Within DFT (LDA), C3NbTaW (I4mm, No. 107) is found to have an electronic density of states near the Fermi level (within about 0.4 eV) of 0.367 states/eV per atom. Within DFT (PBEsol), a neutral Pd vacancy in K2PdH4 (I4/mmm) (35-atom cell) (remark: doubtful: the average over energy may be far from the value at the Fermi level itself, and can even change the other way) is found to have an electronic density of states near the Fermi level (within about 0.4 eV) of 0.195 states/eV per atom. Ta incorporated on the Ti sublattice (Ta_{Ti}) in O4RuTi (Cmmm, No. 65) (1 out of 4) was studied in DFT (PBE), where its electronic density of states near the Fermi level (within about 0.4 eV) equals 0.507 states/eV per atom, its spin polarisation of the electronic states near the Fermi level equals -27.35 %, its total spin magnetic moment of the cell equals 4.604 Bohr magnetons and its largest local magnetic moment (spin contribution) equals 0.670 Bohr magnetons. Pt3Au (Pm-3m) was studied in DFT (PBEsol), where its electronic density of states near the Fermi level (within about 0.4 eV) equals 1.072 states/eV per atom, its intraband plasma frequency ωp (isotropic average) equals 6.911 eV and its direction-averaged resistivity scaling figure of merit (ρ0λ) equals 6.212 10⁻¹⁶ Ω m². Zn incorporated on the Al sublattice (Zn_{Al}) in AlRhTh (P-62m, No. 189) (16.7% Zn doping) was studied in DFT (PBEsol), where its electronic density of states near the Fermi level (within about 0.4 eV) equals 0.685 states/eV per atom. Within DFT (PBEsol), Bi substituting for W (next to 2 Ta and 6 W) in Ta2W3Mo (Cmm2) (16.7% Bi) is found to have an electronic density of states near the Fermi level (within about 0.4 eV) of 0.655 states/eV per atom. Within DFT (r2SCAN), a neutral vacancy on the Si sublattice (V_{Si}) (site 1 of 4) in MoSi8W3 (P2/m, No. 10) (24 atoms/cell) is found to have an electronic density of states near the Fermi level (within about 0.4 eV) of 0.349 states/eV per atom. Within optB88-vdW, a neutral O vacancy (site 3 of 4) in W2ReO9 (Cmmm) (24-atom cell) (remark: doubtful) is found to have an electronic density of states near the Fermi level (within about 0.4 eV) of 0.328 states/eV per atom. Within PW91, P incorporated on the Sn sublattice (P_{Sn}) (next to 4 Si) in GeSi3Sn2 (P3m1, No. 156) (25% P doping) (remark: doubtful) is found to have an electronic density of states near the Fermi level (within about 0.4 eV) of 0.156 states/eV per atom. Within revPBE, a neutral vacancy on the Ta sublattice (V_{Ta}) in NiSiTa (F-43m, No. 216) (24 atoms/cell) is found to have an electronic density of states near the Fermi level (within about 0.4 eV) of 0.402 states/eV per atom. A neutral vacancy on the Rh sublattice (V_{Rh}) in RhRu (R-3m, No. 166) (32 atoms/cell) was studied in DFT (PBE), where its electronic density of states near the Fermi level (within about 0.4 eV) equals 1.220 states/eV per atom. Nb incorporated on the Ta sublattice (Nb_{Ta}) in C2TaTi (P4/mmm, No. 123) (1 out of 8) was studied in DFT (PBE) (remark: doubtful), where its electronic density of states near the Fermi level (within about 0.4 eV) equals 0.278 states/eV per atom. Within DFT (PBEsol), a neutral vacancy on the As sublattice (V_{As}) (site 3 of 3) in As6Nb5Ta (P-6m2, No. 187) (36 atoms/cell) is found to have an electronic density of states near the Fermi level (within about 0.4 eV) of 0.338 states/eV per atom. Co4Fe6NiPt (C2/m, No. 12) was studied in DFT (r2SCAN), where its electronic density of states near the Fermi level (within about 0.4 eV) equals 0.670 states/eV per atom, its spin polarisation of the electronic states near the Fermi level equals -59.16 % and its largest local magnetic moment (spin contribution) equals 3.136 Bohr magnetons. Within DFT (PBEsol), Ba incorporated on the Sr sublattice (Ba_{Sr}) in cubic Laves phase Pt2Sr (1 out of 8) is found to have an electronic density of states near the Fermi level (within about 0.4 eV) of 0.555 states/eV per atom. A neutral Ru vacancy in RuRhGa2 (Fm-3m) (32-atom cell) was studied in DFT (PBEsol), where its electronic density of states near the Fermi level (within about 0.4 eV) equals 0.349 states/eV per atom.